First-principles data

YAl3Cl12 [P3112], (10-10)-oriented surface, terminated by 2 Cl over 2 Al, 4 Cl, 2 Cl, Y (out of YCl2) and 4 Cl and, on the other side, terminated by 2 Cl over 2 Cl (out of YCl2), 2 Al, 2 Cl, 2 Cl, 2 Cl and Y2Cl6 by r2SCAN+rVV10 -> mean surface energy 0.10 J/m², filled surface states above valence top 0.57 eV, mean tensile surface stress averaged over directions 0.0 N/m
YZnGe [P63/mmc], (0001)-oriented surface, terminated by Y over Zn and, on the other side, terminated by Zn over Ge by r2SCAN meta-GGA -> mean surface energy 1.52 J/m², mean tensile surface stress averaged over directions 0.4 N/m
ordered Mg0.5Zn1.5Hf [P4/mmm], (101)-oriented surface, terminated by Mg (out of MgZn) over HfZn and, on the other side, terminated by Zn (out of MgZn) over HfZn by r2SCAN meta-GGA -> mean surface energy 1.72 J/m², mean tensile surface stress averaged over directions 1.6 N/m
ZrAg2 [I4/mmm], (101) surface, ending in Zr over Ag and, on the other side, ending in Ag over Ag by r2SCAN meta-GGA -> mean surface energy 1.69 J/m², mean tensile surface stress averaged over directions 1.3 N/m
Mn3CoB4 [Pm], (012)-oriented surface, terminated by 2 B over MnCo and, on the other side, terminated by 2 B over 2 Mn by r2SCAN meta-GGA -> mean surface energy 2.12 J/m², mean tensile surface stress averaged over directions 3.2 N/m
Fe3Co4Ge [P4/mmm], (100)-oriented surface, terminated by Fe2Co2 over FeCo2Ge and, on the other side, terminated by FeCo2Ge over Fe2Co2 by r2SCAN meta-GGA -> mean surface energy 2.33 J/m², mean tensile surface stress averaged over directions 3.1 N/m
Sc6S5 [C2/m], (001)-oriented surface, terminated by 3 Sc over 3 S and, on the other side, terminated by 2 S over 3 Sc by r2SCAN meta-GGA -> mean surface energy 1.38 J/m², mean tensile surface stress averaged over directions 0.7 N/m
Na4AuTl [Fmmm], (010)-oriented surface, terminated by 3 Na over 2 Au and, on the other side, terminated by Na2Tl2 over 3 Na by r2SCAN meta-GGA -> mean surface energy 0.45 J/m², mean tensile surface stress averaged over directions -0.1 N/m
Sc2InSe [P63/mmc], (0001)-oriented surface, terminated by In over Sc and, on the other side, terminated by Sc over Se by r2SCAN meta-GGA -> mean surface energy 1.52 J/m², mean tensile surface stress averaged over directions 1.7 N/m
ordered Hf0.875Ti0.125O2 [P-1], (001)-oriented surface, terminated by 2 O over 2 Hf, 2 O, 2 O, 2 Hf and 2 O and, on the other side, terminated by 2 O over HfTi by r2SCAN meta-GGA -> mean surface energy 1.58 J/m², filled surface states above valence top 0.21 eV, mean tensile surface stress averaged over directions 1.9 N/m
kesterite-type Cu2ZnSnSe4, (101)-oriented surface, terminated by a half-occupied layer of Cu over Se and Zn and, on the other side, terminated by a half-occupied layer of Cu over Se and Cu by r2SCAN meta-GGA -> mean surface energy 0.46 J/m², mean tensile surface stress averaged over directions -0.2 N/m
Ba3Ag4Bi4 [Immm], (001) surface, ending in half a plane of Ba over 2 Ag and, on the other side, ending in half a plane of Ba over BaBi2 by r2SCAN+rVV10 -> mean surface energy 0.76 J/m², mean tensile surface stress averaged over directions 0.1 N/m
BaPtGe3 [I4mm], (001) surface, ending in half a plane of Ba over Ge and, on the other side, ending in half a plane of Ba over Pt by r2SCAN meta-GGA -> mean surface energy 0.93 J/m², mean tensile surface stress averaged over directions 0.3 N/m
DyPd2Si2 [I4/mmm], (001)-oriented surface, terminated by Dy over Si and, on the other side, terminated by Si over 2 Pd by r2SCAN meta-GGA -> mean surface energy 1.80 J/m², mean tensile surface stress averaged over directions 0.2 N/m
LaPd2Ga3 [P6/mmm], (10-10) surface, ending in LaGa over Pd and, on the other side, ending in Pd over 2 Ga by r2SCAN meta-GGA -> mean surface energy 1.10 J/m², mean tensile surface stress averaged over directions 1.2 N/m
ZrVGe [I4/mmm], (101)-oriented surface, terminated by a half-occupied layer of Zr over V and, on the other side, terminated by a half-occupied layer of Zr over Ge by r2SCAN meta-GGA -> mean surface energy 2.51 J/m², mean tensile surface stress averaged over directions 1.5 N/m
Ba2YCu2CoO7 [Pmmm], (011)-oriented surface, terminated by a half-occupied layer of Ba over CuO and, on the other side, terminated by a half-occupied layer of Ba over O by r2SCAN meta-GGA -> mean surface energy 0.97 J/m², mean tensile surface stress averaged over directions 1.5 N/m
Cu6GaO8 [Fm-3m], (110) surface, ending in half a plane of O over half a plane of Cu, half a plane of O and Cu2GaO4 by r2SCAN meta-GGA -> mean surface energy 0.96 J/m², mean tensile surface stress averaged over directions 1.8 N/m
Nb2FeB2 [P4/mbm], (110)-oriented surface, terminated by Nb over 2 Fe and, on the other side, terminated by B over Nb2B2 by r2SCAN meta-GGA -> mean surface energy 3.35 J/m², mean tensile surface stress averaged over directions 3.1 N/m
MnPd3Pt2 [Cmmm], (001)-oriented surface, terminated by PdPt2 over MnPd2 and, on the other side, terminated by MnPd2 over PdPt2 by r2SCAN meta-GGA -> mean surface energy 1.91 J/m², mean tensile surface stress averaged over directions 2.2 N/m
huntite CaMg3(CO3)4, (11-23)-oriented surface, terminated by a half-occupied layer of O over a half-occupied layer of C, Ca, a half-occupied layer of O, O, O, a half-occupied layer of Mg, C, 2 O, 2 O (out of 3 O) and Mg and, on the other side, terminated by O (out of 3 O) over a half-occupied layer of Mg, C, 2 O, a half-occupied layer of O, O, a half-occupied layer of C, Mg, 3 O, a half-occupied layer of O and C by r2SCAN meta-GGA -> mean surface energy 0.74 J/m², filled surface states above valence top 0.64 eV, mean tensile surface stress averaged over directions 0.7 N/m
Sr2CaReO6 [P21/c], (001) surface, ending in O over 2 Sr and, on the other side, ending in O over O and CaRe by r2SCAN meta-GGA -> mean surface energy 1.04 J/m², mean tensile surface stress averaged over directions 0.2 N/m
GaAlP2 [P-4m2], (100) surface, ending in AlP over GaP and, on the other side, ending in GaP over AlP by r2SCAN meta-GGA -> mean surface energy 0.98 J/m², empty surface states below conduction bottom 0.46 eV, mean tensile surface stress averaged over directions 0.6 N/m
LiCo2Ge [Fm-3m], (100)-oriented surface, terminated by LiGe over 2 Co and, on the other side, terminated by 2 Co over LiGe by r2SCAN meta-GGA -> mean surface energy 1.62 J/m², mean tensile surface stress averaged over directions 2.7 N/m
Ca2CuF8 [C2/m], (110)-oriented surface, terminated by F over F and Cu and, on the other side, terminated by F over Ca by r2SCAN meta-GGA (remark: The electron affinity lies outside the usual range, so it may be wrong) -> mean surface energy 0.57 J/m², mean tensile surface stress averaged over directions 0.3 N/m
Zr2TiInN [P4/mmm], (001)-oriented surface, terminated by TiIn over Zr2N and, on the other side, terminated by Zr2N over TiIn by r2SCAN meta-GGA -> mean surface energy 1.79 J/m², mean tensile surface stress averaged over directions 3.0 N/m
Mg5Pt4Au [P4/mmm], (100)-oriented surface, terminated by 2 Mg (out of 5 Mg) over Pt3Au (out of Pt4Au) and 5 Mg and, on the other side, terminated by Pt (out of Pt4Au) over 3 Mg (out of 5 Mg) and Pt4Au by r2SCAN meta-GGA -> mean surface energy 1.70 J/m², mean tensile surface stress averaged over directions 1.5 N/m
La2Al3Ge4 [Cmce], (010) surface, ending in Ge over Al and, on the other side, ending in La over Ge by r2SCAN meta-GGA -> mean surface energy 1.05 J/m², mean tensile surface stress averaged over directions 1.8 N/m
Sc3MgIn4 [I4/mmm], (001)-oriented surface, terminated by 2 In over Sc and, on the other side, terminated by ScMg over 2 In by r2SCAN meta-GGA -> mean surface energy 1.25 J/m², mean tensile surface stress averaged over directions 0.2 N/m
Ca3AlO [Pm-3m], (111)-oriented surface, terminated by Ca3Al over O and, on the other side, terminated by O over Ca3Al by r2SCAN meta-GGA -> mean surface energy 1.08 J/m², mean tensile surface stress averaged over directions -0.6 N/m
Zr3Pt4 [R-3], (11-20)-oriented surface, terminated by Zr over Pt and, on the other side, terminated by 2 Pt over Zr by r2SCAN meta-GGA -> mean surface energy 1.68 J/m², mean tensile surface stress averaged over directions 1.7 N/m
BeSiSb2 [I-42d], (101)-oriented surface, terminated by Sb over Be and, on the other side, terminated by Be over Sb by r2SCAN+rVV10 -> mean surface energy 1.09 J/m², mean tensile surface stress averaged over directions 1.2 N/m